Calculated properties

1. ScN [P6₃/mmc, #194]: LDA (VWN) theoretical bandgap energy 0.25 eV [expt.: ScN (Fm-3m): band gap = 0.9 eV]
2. Hf3Zr3N4O6 [Cm], +3% uniaxial strain along [010]: r2SCAN meta-GGA unit cell dimension a 10.37 Å, unit cell dimension b 4.167 Å, cell length c 10.52 Å, calculated density 7.022 g cm⁻³, average nearest-neighbor distance 2.082 Å, smallest first-neighbour distance of hafnium 1.978 Å
3. ordered Hf₀.₅Ti₀.₅Si₂ [Amm2, #38], +1.5% biaxial strain in the (001) plane: PET-OMat-S (machine-learned potential) average volume per atom 15.7 Å^3/atom
4. Fe₂Co₃Cu₃ [P4mm, #99], +3.6% biaxial strain in the (001) plane: DFT-LDA net spin moment 1.23 μB/atom
5. ordered Ta₀.₅Nb₀.₅P [Imm2, #44], +3% biaxial strain in the (001) plane, other dimensions held: PET-OMAD-S (machine-learned potential) strain energy per atom 38.29 meV per atom, direction-averaged in-plane stress σ_ip (positive for tension) 12.44 GPa
6. GeSi3O8 [Pmm2]: revPBE (remark: doubtful: it includes the strain energy of another functional's geometry) formation energy -2.13 eV/atom
7. Sn₂Cd₆Se₅Te₃ [Pm, #6]: rVV10 average volume per atom 27.0 Å^3/atom
8. vacancy-ordered double perovskite Cs₂SnCl₆ [Fm3̄m, #225], -1.5% biaxial strain in the (001) plane: AM05 strain energy per atom 0.818 meV per atom, direction-averaged in-plane stress σ_ip (positive for tension) -0.212 GPa
9. KAgAlF₅ [Pmmm, #47], +3.38% shear strain between [001] and [100]: GW (G0W0 from PBE) theoretical bandgap energy 6.86 eV
10. ReSTe [R3m]: PBE+D3(BJ) calculated density 9.528 g cm⁻³, average nearest-neighbor distance 2.501 Å, unit cell dimension a 3.230 Å, cell length c 20.02 Å, Re-site bond length averaged over the 6 nearest neighbours 2.574 Å
11. CuC5N3H4S [P21], +1% biaxial strain in the (001) plane: PET-MAD-S 1.6+D3(BJ) (machine-learned potential) strain energy per atom 0.250 meV per atom, direction-averaged in-plane stress σ_ip (positive for tension) 0.367 GPa
12. Mn₂SeSO₈ [Amm2, #38], +2% biaxial strain in the (001) plane, other dimensions held: r2SCAN meta-GGA theoretical bandgap energy 1.77 eV
13. PbGe₂C [P6̄m2, #187]: PW91 (remark: doubtful: differences from other cells or methods may come from unequal k-meshes, smearings or other settings) lowest q = 0 optical phonon frequency ν_opt (minus sign if imaginary) 35.16 cm^-1
14. ReRu [P3m1, #156]: DFT (PBEsol) formation energy -0.06 eV/atom
15. Cd₄Sn₂SiGeO₁₂ [R3̄, #148]: DFT (PBE) theoretical bandgap energy 0.89 eV
16. TiMoC [P3m1, #156]: DFT (PBE) unit cell dimension a 3.014 Å, cell length c 4.820 Å, calculated density 6.824 g cm⁻³, average nearest-neighbor distance 2.119 Å, smallest first-neighbour distance of carbon 2.116 Å, longest C bond length in the first coordination shell 2.125 Å